First-principles data

formula & space group & method & result \\
\hline
cubic BaPt₃As₃ & No. 223 & r2SCAN & density of states at the Fermi energy including spin-orbit interaction 0.66 per eV per atom \\
tetragonal Ti₂InSn & No. 123 & r2SCAN & density of states at the Fermi energy including spin-orbit interaction 0.47 per eV per atom \\
cubic Yb₂Ni₂₁B₆ & No. 225 & r2SCAN & density of states at the Fermi energy including spin-orbit interaction 1.11 per eV per atom \\
YPdSn2 & P4/nmm & r2SCAN & density of states at the Fermi energy including spin-orbit interaction 0.29 per eV per atom \\
orthorhombic BaCaPt₁₀ & No. 47 & r2SCAN & density of states at the Fermi energy including spin-orbit interaction 0.53 per eV per atom \\
BaAu2Al3 & C2/m & r2SCAN & density of states at the Fermi energy including spin-orbit interaction 0.35 per eV per atom \\
tetragonal KAu₂O₄ & No. 88 & r2SCAN & density of states at the Fermi energy including spin-orbit interaction 0.33 per eV per atom \\
orthorhombic Mg₆Ga₅Sn & No. 71 & r2SCAN & density of states at the Fermi energy including spin-orbit interaction 0.31 per eV per atom \\
tetragonal Ni₅Pd₄Pt & No. 123 & r2SCAN & density of states at the Fermi energy including spin-orbit interaction 1.25 per eV per atom \\
tetragonal Ca₂Ir₅SnSi₂ & No. 127 & r2SCAN & density of states at the Fermi energy including spin-orbit interaction 0.23 per eV per atom \\
Pd2PtCu4 & Immm & r2SCAN & density of states at the Fermi energy including spin-orbit interaction 0.39 per eV per atom \\
rhombohedral CaHfBi₂ & No. 166 & r²SCAN+rVV10 & density of states at the Fermi energy including spin-orbit interaction 0.23 per eV per atom \\
orthorhombic FeNi₅Ir₂ & No. 55 & r2SCAN & density of states at the Fermi energy including spin-orbit interaction 0.94 per eV per atom; cohesive energy with SOC 5.06 eV/atom \\
orthorhombic Ba₅Au₆ & No. 65 & r2SCAN & density of states at the Fermi energy including spin-orbit interaction 0.59 per eV per atom \\
tetragonal FeAu₄ & No. 87 & r2SCAN & density of states at the Fermi energy including spin-orbit interaction 0.44 per eV per atom \\
tetragonal Sc₂ReSi₂ & No. 127 & r2SCAN & density of states at the Fermi energy including spin-orbit interaction 0.41 per eV per atom \\
monoclinic Fe₄CoIr & No. 12 & r2SCAN & density of states at the Fermi energy including spin-orbit interaction 0.46 per eV per atom; cohesive energy with SOC 5.07 eV/atom \\
tetragonal ZrIr₂Si₂ & No. 139 & r2SCAN & density of states at the Fermi energy including spin-orbit interaction 0.31 per eV per atom; cohesive energy with SOC 6.51 eV/atom \\
orthorhombic MoNi₂Pt₅ & No. 55 & r2SCAN & density of states at the Fermi energy including spin-orbit interaction 0.92 per eV per atom \\
tetragonal Sc₉HfAl₂ & No. 123 & r2SCAN & density of states at the Fermi energy including spin-orbit interaction 0.91 per eV per atom; cohesive energy with SOC 4.24 eV/atom \\
rhombohedral MgHfAs₂ & No. 166 & r2SCAN & density of states at the Fermi energy including spin-orbit interaction 0.15 per eV per atom \\
monoclinic ZrSnSe₄ & No. 10 & r²SCAN+rVV10 & density of states at the Fermi energy including spin-orbit interaction 0.15 per eV per atom \\
orthorhombic Mg₅Sn₂Ge₂ & No. 64 & r2SCAN & density of states at the Fermi energy including spin-orbit interaction 0.17 per eV per atom \\
TiPd4Pt3 & Immm & r2SCAN & density of states at the Fermi energy including spin-orbit interaction 0.75 per eV per atom \\
tetragonal V₂Rh₉Pt & No. 123 & r2SCAN & density of states at the Fermi energy including spin-orbit interaction 0.86 per eV per atom; cohesive energy with SOC 5.44 eV/atom \\
monoclinic Ca₃PtGa₃ & No. 12 & r2SCAN & density of states at the Fermi energy including spin-orbit interaction 0.61 per eV per atom \\
trigonal PdPt₂Te₆ & No. 162 & r²SCAN+rVV10 & density of states at the Fermi energy including spin-orbit interaction 0.41 per eV per atom \\
monoclinic Y₆As₂TeS₃ & No. 12 & r2SCAN & density of states at the Fermi energy including spin-orbit interaction 0.32 per eV per atom \\
CaHfNi2Al4 & Amm2 & r2SCAN & density of states at the Fermi energy including spin-orbit interaction 0.45 per eV per atom; cohesive energy with SOC 4.47 eV/atom \\
orthorhombic Mo₂PdPt₃ & No. 25 & r2SCAN & density of states at the Fermi energy including spin-orbit interaction 0.62 per eV per atom \\
monoclinic TiMnFe₂Ir₂Al₂ & No. 5 & r2SCAN & density of states at the Fermi energy including spin-orbit interaction 0.44 per eV per atom; cohesive energy with SOC 5.22 eV/atom \\
HfPt2Cu & P4/mmm & r2SCAN & density of states at the Fermi energy including spin-orbit interaction 0.23 per eV per atom; cohesive energy with SOC 5.92 eV/atom \\